Q: What does r2SCAN+rVV10 give for AlMe3 adsorbed on amorphous SiO2 with 4.1 OH per nm² (molecularly adsorbed at 0.69 per nm²) (remark: this method missed its lab check; one small patch, and a learned potential made the glass; the surface is metastable, as it has a lower form; at best metastable, as a reacted form is lower in r2SCAN+rVV10)?
A: The adsorption energy (against half a free Al2Me6 molecule) is -0.59 eV.

Q: What does r2SCAN+rVV10//rev-vdW-DF2 give for the reaction cyclo[C(CH3)(O)CHCHCHCH]* → (MeCp)* + O* on Rh(111) (remark: not checked against measurements; the slab's lower magnetic state isn't used)?
A: The reaction energy (each species adsorbed separately) is -1.05 eV.

Task: estimate the transition-state theory on r2SCAN+rVV10 result for the reaction HfCl4 → HfCl3* + Cl* at a full inhibitor layer of 2,2,6,6-tetramethyl-3,5-heptanedione (enol) (bound by Hthd → C11H19O2* + ½ H2; 1.9 per nm²), less one molecule per cell, on clean Ru(0001) surface (supercell area 1.57 nm², p_gas = 10 Pa) (remark: not checked against measurements; with estimated vibrations).
Answer: Arrhenius activation energy of the reaction from the adsorbed state (250 °C) 0.25 eV, log10 of the prefactor of the reaction from the adsorbed state in s⁻¹ (250 °C) 13.1, log10 of the rate constant of the reaction from the adsorbed state in s⁻¹ (250 °C) 10.7, log10 of the reverse rate constant in s⁻¹ (250 °C) 11.8 and log10 of the forward rate per site in s⁻¹, ignoring the reverse reaction (250 °C) 4.1

Q: What does optB88-vdW//rev-vdW-DF2 give for the reaction CH₂C* + O* → CHC* + OH* on the Ir(111) surface (remark: not checked against measurements)?
A: The reaction energy (each species adsorbed separately) is 0.97 eV.

Q: What does r2SCAN+rVV10 give for the reaction S(g) → S(surface) on S/Mo(110) with 4.8 S atoms nm⁻² adsorbed on the originally clean surface (0.84 nm² supercell) (remark: this method missed its lab check)?
A: The mean reaction energy (from zero up to this coverage) is -6.42 eV.

Task: estimate the r2SCAN on HSE06 geometries result for Mg on Hf's site in HfZrO4 in Pc (polar orthorhombic phase, Hf and Zr in alternate (001) planes, charge -1, spin 1/2, about C1 symmetry, nucleus: O with 1 Mg at 2.11 Å, 1 Hf at 2.26 Å and 1 Zr at 2.28 Å, with the most spin) (remark: in a test radical the isotropic part was over 25% off the all-electron value).
Answer: isotropic ¹⁷O hyperfine coupling a -92.8 MHz and axial ¹⁷O hyperfine coupling b (A∥ = a + 2b) -116 MHz

Q: What does HSE06 on r2SCAN geometries give for an O atom (bonded to 2 In, 1 Ga and 1 Zn; 3.62 Å from the defect) at interstitial H (charge +1; as a hydroxyl; nearest metals Ga at 2.3 Å, Zn at 2.4 Å, Ga at 2.8 Å, In at 3.1 Å and Zn at 3.2 Å) in amorphous InGaZnO_x (In/Ga/Zn molar ratio 4/2/3) (remark: such values missed their lab check; a learned potential made the glass)?
A: The quadrupole coupling C_Q of ¹⁷O is -1.89 MHz.

Task: estimate the LAK on r2SCAN geometries result for a Zn atom (bonded to 4 O; 3.26 Å from the defect) at interstitial H (charge -1; as H on metal; nearest metals Zn at 1.7 Å, Zn at 1.8 Å, Zn at 2.2 Å, Zn at 2.7 Å and Zn at 2.9 Å) in amorphous InGaZnO_x (In/Ga/Zn molar ratio 1/1/4) (remark: such values missed their lab check; a learned potential made the glass; usually not the lowest form at this charge).
Answer: quadrupole coupling C_Q of ⁶⁷Zn -15.6 MHz

Task: estimate the detailed balance with unit sticking on r2SCAN+rVV10//rev-vdW-DF2 result for the Al(N(CH₃)₂)I2 adspecies on (110)-oriented, aluminum-terminated gamma TiAl (remark: the same calculation in rev-vdW-DF2 missed its lab check on binding energies; some starts fell apart, so it may be short-lived; the slab's lower magnetic state isn't used).
Answer: log10 of the desorption rate constant in s⁻¹ (200 °C) -9.8, log10 of the desorption rate constant in s⁻¹ (300 °C) -4.9 and log10 of the desorption rate constant in s⁻¹ (400 °C) -1.4

Q: What does r2SCAN+rVV10 give for HfO₂ (Pca2₁) doped with C at 6.25% of the cation sublattice (fully relaxed, one Hf₃₀C₂O₆₄ special quasirandom structure (SQS), single-domain, x_1 along the long axis and x_3 along P, with P referenced to fluorite) (remark: not checked against measurements)?
A: The elastic constant C11 is 369 GPa, the elastic constant C22 is 378 GPa, the elastic constant C33 is 391 GPa, the elastic constant C23 is 129 GPa, the elastic constant C13 is 117 GPa and the elastic constant C12 is 136 GPa.

Q: What does r2SCAN-D4//ωB97X-D3(BJ) give for gaseous NiMe2 (name: dimethylnickel) (remark: not checked against measurements; a ground state's spin is unsure)?
A: The vertical ionization energy is 8.47 eV, the adiabatic ionization energy is 7.55 eV and the adiabatic electron affinity is 1.42 eV.

Q: What does transition-state theory on rev-vdW-DF2//r2SCAN+rVV10 give for the reaction Ru(EtCp)2 → Ru(EtCp)* + EtCp* (Ru(EtCp)2 = bis(ethylcyclopentadienyl)ruthenium) at a full inhibitor layer of butylphosphonic acid (bound by BuPO3H2 → PC4H10O3* + ½ H2; 5.4 per nm²), less one molecule per cell, on clean W(110) surface (supercell area 1.48 nm², p_gas = 10 Pa) (remark: not checked against measurements; from a constrained structure, not a true saddle; the final products' energy is unknown; the inhibitors move aside, over an unknown barrier; the reference layer relaxed to a lower form; with estimated vibrations)?
A: The log10 of the net rate per site in s⁻¹, ignoring competing reactions (150 °C) is -110.1, the log10 of the net rate per site in s⁻¹, ignoring competing reactions (250 °C) is -89.4 and the log10 of the net rate per site in s⁻¹, ignoring competing reactions (350 °C) is -75.3.

Q: What does r2SCAN+rVV10 give for the reaction Se-Se + HF → Se-F + H-Se of one molecule with one Se-Se bond in GeSe₂ with an amorphous structure (lowest value found among bonds of this type) (remark: this method missed its lab check on reaction energies; a learned potential made the glass)?
A: The reaction energy (from the free gas and the empty glass, negative if favourable) is 0.74 eV.

Task: estimate the transition-state theory on optB88-vdW//r2SCAN+rVV10 (no better than guessing on published processes) result for the initial uptake of bis(cyclopentadienyl)ruthenium after the inhibitor acetylacetone (enol) (100 Pa; a layer with a one-molecule gap in each cell wherever it stays) on clean TiN(100) vs. a-SiO₂ with 4.1 OH/nm² (10 Pa precursor partial pressure) (remark: r2SCAN+rVV10 missed its lab check on sticking probabilities; first steps on ideal surfaces, not a film's selectivity; one patch of a glass that a learned potential made; the limits are for a further step that takes 1 s or no time; the slab has a lower form; this approach missed its lab check on selectivity; uptake on TiN(100) may be too low).
Answer: lower limit of log10 of the uptake rate on TiN(100) over that on SiO2 (150 °C) -17.6, lower limit of log10 of the uptake rate on TiN(100) over that on SiO2 (250 °C) -17.4, lower limit of log10 of the uptake rate on TiN(100) over that on SiO2 (350 °C) -17.3, upper limit of log10 of the uptake rate on TiN(100) over that on SiO2 (150 °C) -10.1, upper limit of log10 of the uptake rate on TiN(100) over that on SiO2 (250 °C) -8.9 and upper limit of log10 of the uptake rate on TiN(100) over that on SiO2 (350 °C) -8.1

Task: estimate the scalar-relativistic Hartree-Fock result for a pair of neutral Mg and La atoms in vacuum (lowest state identified, atoms colliding head-on, vs. initial relative kinetic energy) (remark: not checked against measurements).
Answer: distance of closest approach (at 1 eV) 2.567 Å, distance of closest approach (at 3 eV) 2.231 Å, distance of closest approach (at 10 eV) 1.801 Å, distance of closest approach (at 30 eV) 1.451 Å, distance of closest approach (at 100 eV) 1.069 Å and distance of closest approach (at 300 eV) 0.785 Å

Q: What does rev-vdW-DF2//r2SCAN+rVV10 give for the reaction Ru(tmm)(CO)3 → Ru(tmm)(CO)2* + CO* (with further changes of bonds; Ru(tmm)(CO)3 = tricarbonyl(trimethylenemethane)ruthenium) on unpassivated (010)-oriented NiSi (Pnma axes, with b the smallest lattice constant) (surface cell area 1.13 nm²) (remark: r2SCAN+rVV10 missed its lab check on barriers; the slab has a lower form)?
A: The transition-state energy (relative to the separated reactants) is -1.15 eV.